| Formula | Case | Theory | Remark | Result |
|---|---|---|---|---|
| CaTi/a-ZrO₂ gate stack | - | r2SCAN with HSE06 band edges | a learned potential made the glass; doubtful | Schottky barrier to the valence band 4.346 eV |
| cubic PbSe(110)/zinc-blende ZnTe(110) | - | r2SCAN+rVV10 | - | W_sep 0.78 J m-2; shortest nearest-neighbour distance across the interface 2.46 Å; interfacial dipole energy -0.59 eV |
| cubic YP(100)/rhombohedral MoS₂(0001) | - | r2SCAN+rVV10 | - | shortest nearest-neighbour distance across the interface 3.39 Å; interfacial dipole energy -0.61 eV |
| monoclinic AsS₂(100)/rhombohedral Al₂O₃(0001) | - | r2SCAN+rVV10 | - | W_sep 0.67 J m-2; shortest nearest-neighbour distance across the interface 1.93 Å; interfacial dipole energy -0.04 eV |
| rhombohedral SrNiF₆(112̄0) with a hexagonal WS₂(0001) overlayer | - | r2SCAN+rVV10 with HSE06 band edges | - | valence band discontinuity ΔE_v (positive if higher in WS₂) 3.11 eV; conduction band discontinuity ΔE_c (positive if higher in WS₂) 0.78 eV |
| AlGaSb₂(001) with an Y₅Ge₃ overlayer | - | r2SCAN | - | interfacial energy per unit area (γ_int) -0.26 J m-2 |
| InAlP (In fraction 0.9375)–In₀.₃₁₂₅Al₀.₆₈₇₅As₀.₈₇₅P₀.₁₂₅ heterointerface, pseudomorphic on In₀.₈₁₂₅Al₀.₁₈₇₅P(001) | - | HSE06 with spin–orbit coupling | - | conduction band discontinuity ΔE_c (positive if higher in In₀.₃₁₂₅Al₀.₆₈₇₅As₀.₈₇₅P₀.₁₂₅) 0.431 eV; valence band discontinuity ΔE_v (positive if higher in In₀.₉₃₇₅Al₀.₀₆₂₅P) -0.086 eV; calculated band gap of In₀.₉₃₇₅Al₀.₀₆₂₅P 1.541 eV; calculated band gap of In₀.₃₁₂₅Al₀.₆₈₇₅As₀.₈₇₅P₀.₁₂₅ 1.887 eV |
| S substituting for Si at the CoSi₂(110)/Si(110) interface | at a coverage of 1.59 × 10¹⁴ atoms cm⁻² | r2SCAN | an idealized interface; this method failed its lab check | Schottky barrier height for electrons 0.25 eV; p-type Schottky barrier height 0.53 eV |
| cubic RuAl(111)/rhombohedral B(101̄1) | - | r2SCAN+rVV10 | this method failed a lab check: work of separation | W_sep 4.24 J m-2 |
| RuO2 on SiGe(110) | - | r2SCAN with HSE06 band edges | this method failed its lab check | Schottky barrier to the conduction band 0.91 eV; Schottky barrier to the valence band 0.12 eV |
| cubic HfO₂(111) with a trigonal Ge₂As₂Te₅(0001) overlayer | - | r2SCAN+rVV10 with HSE06 band edges | - | valence band discontinuity ΔE_v (positive if higher in Ge₂As₂Te₅) 3.06 eV; conduction band discontinuity ΔE_c (positive if higher in Ge₂As₂Te₅) -1.92 eV |
| Ba₀.₅Pb₀.₅TiO₃–SrTiO₃ heterointerface, pseudomorphic on SrTiO₃(001) | - | a dielectric-dependent hybrid with spin–orbit coupling | this method failed a lab check: barrier for electrons | conduction band discontinuity ΔE_c (positive if higher in SrTiO₃) 0.191 eV |
| GaP(001) with a V₂AlC overlayer | - | r2SCAN | - | interfacial energy per unit area (γ_int) 0.81 J m-2 |
| cubic CdF₂(110)/orthorhombic SrBi₂Ta₂O₉(100) | - | r2SCAN+rVV10 | - | shortest nearest-neighbour distance across the interface 2.24 Å |
| crystalline W/a-HfO₂ gate stack, with 4.5 O/nm² at the interface | - | r2SCAN | a learned potential made the glass; this method failed its lab check | effective workfunction Φ_eff 4.083 eV |
| tetragonal AlGaAs₂(100) [zincblende (110)] with a cubic GaP(110) overlayer | - | HSE06 | not checked against measurements | valence band discontinuity ΔE_v (positive if higher in GaP) -0.31 eV; conduction band discontinuity ΔE_c (positive if higher in GaP) 0.14 eV |